Within RPBE//rev-vdW-DF2, NH-covered Ru(0001) (supercell area of 1.02 nm²) is found to have an E_form per adsorbate (mean, 13.8 nm⁻², reference states NH3(g), H2(g)) of 0.49 eV and an E_form per adsorbate (mean, 15.7 nm⁻², reference states NH3(g), H2(g)) of 0.71 eV.
an adlayer of WCp on W(110) (supercell area of 1.14 nm²) was studied in RPBE//rev-vdW-DF2 (remark: not checked against measurements), where its ΔEf per adsorbate at 0.9 nm^-2 vs. W(s), CH4(g), H2(g), mean equals 5.95 eV, its ΔEf per adsorbate at 3.5 nm^-2 vs. W(s), CH4(g), H2(g), mean equals 5.91 eV and its ΔEf per adsorbate at 5.3 nm^-2 vs. W(s), CH4(g), H2(g), mean equals 7.23 eV.